Computed values

Formula & Symmetry & System & Method & Remark & Result \\
\hline
Ti$_{3}$V$_{3}$Ge$_{5}$ & No. 12 & (100) surface & r²SCAN & - & work function 4.54 eV \\
Cd31Be8RuTe40 & P1 & - & r2SCAN+rVV10 & - & net magnetic moment 0.00 μB per atom \\
Sr$_{3}$Ta$_{4}$O$_{12}$ & No. 204 & (310) surface & r²SCAN & - & surface energy 1.28 J/m² \\
Zr$_{8}$C$_{4}$O$_{3}$ & No. 12 & (010) surface & r²SCAN & - & surface energy 1.63 J/m² \\
La$_{2}$Mn$_{6}$Rh$_{7}$WO$_{24}$ & No. 2 & - & HSE06 & - & formation energy -1.70 eV per atom \\
Hf2Ni12P7 & P-6 & - & r²SCAN & - & shear modulus 79 GPa; Young's modulus 210 GPa \\
Mg$_{2}$Zr$_{3}$O$_{8}$ & No. 12 & - & r²SCAN & - & shear modulus 40 GPa; Young's modulus 108 GPa \\
NiGe(BO3)2 & R-3 & - & r2SCAN+U & - & shear modulus 111 GPa; Young's modulus 281 GPa \\
hexagonal MnNiGa & P63/mmc & (10-12) surface & r²SCAN & - & adsorption energy of O by r2SCAN -0.494 eV \\
C40 VSi$_{2}$ & No. 181 & elements: metals & r²SCAN & - & energy of the cheapest swap of two unlike atoms 4.19 eV \\
In$_{2}$HfS$_{3}$ & No. 11 & - & r2SCAN+rVV10 & - & volume 24.2 Å³ per atom \\
Ni$_{3}$Si$_{4}$ & No. 166 & P$_{i}$ center & r²SCAN & with one Ni atom pushed out of its site, with the framework broken & binding energy of one added P atom -0.15 eV \\
CdSbO$_{2}$F & No. 14 & - & HSE06 & - & calculated least direct gap 3.97 eV; calculated band gap with spin-orbit coupling 3.95 eV \\
CuAlSiSe4 & I-4 & - & HSE06 with spin-orbit coupling where it matters, averaged at 300 K, over all directions & - & mean hole mass in HSE06 0.91 mₑ \\
Ag$_{2}$BeSiTe$_{4}$ & No. 82 & - & r2SCAN+rVV10 & - & volume 27.7 Å³ per atom \\
Ca$_{7}$GeRu$_{16}$O$_{48}$ & No. 8 & - & r²SCAN & - & net magnetic moment 0.00 μB per atom \\
HgZnO2 & R-3m & neutral O vacancy, O-rich & r²SCAN & - & formation energy 1.66 eV \\
ZrAl$_{4}$C$_{4}$ & No. 164 & H$_{i}$ center & r²SCAN & - & binding energy of one added H atom 0.11 eV; volume that one added H atom takes up 1.4 Å³; change of the cell's net moment with one H atom added 0.00 μB \\
HfMoN & No. 129 & - & r2SCAN, quasi-harmonic to first order & - & mean linear thermal expansion at 300 K by r2SCAN 5.7 10⁻⁶/K; mean linear thermal expansion from 300 to 1000 K by r2SCAN 6.5 10⁻⁶/K; mean Grüneisen parameter at 300 K by r2SCAN 1.71; thermal pressure coefficient at 300 K by r2SCAN 4.52 MPa/K \\
FeNb4Se8 & P63/mmc & - & r²SCAN & - & formation energy -0.96 eV per atom \\
YScO$_{2}$(O$_{2}$) & No. 8 & - & r²SCAN & - & density 4.67 g/cm³; energy above competing phases 70 meV/atom \\
LaCu$_{2}$O$_{4}$ & No. 15 & neutral V$_{O}$ center & r²SCAN & - & change of the net moment by a vacancy 0.00 μB \\
Ba3Mo2O9 & R-3c & element: Cu & the filling of voids (r2SCAN) & - & Cu atoms taken up per formula unit 2 \\
Ca3La2Ag3CrF18 & P1 & - & r²SCAN & the magnetic order is undecided & largest atomic moment 2.39 μB; magnetisation 0.10 T; lead of parallel spins over the best other order 0.0 meV per magnetic atom \\